* AsRuTe(010) slab (P2_1/c, No. 14): r2SCAN E_surf 1.12 J/m2
* tetragonal BMn2(310) slab (I4/mcm, No. 140): r2SCAN E_surf 2.57 J/m2
* Pr2NdSi2 (P4/mbm), (001) surface: r2SCAN E_surf 1.13 J/m2
* AsPdZr(150) slab (Pmmn, No. 59): r2SCAN E_surf 1.42 J/m2
* Bi3O6Y(11-20) slab (R-3, No. 148): r2SCAN E_surf 0.32 J/m2
* Ti3GaC (Cmcm), (001) surface: r2SCAN E_surf 2.28 J/m2
* GaHfNi2(311) slab (Fm-3m, No. 225), spin polarization neglected: r2SCAN+rVV10 E_surf 2.46 J/m2
* C2SiZr3(0001) slab (P6_3/mmc, No. 194): r2SCAN E_surf 2.22 J/m2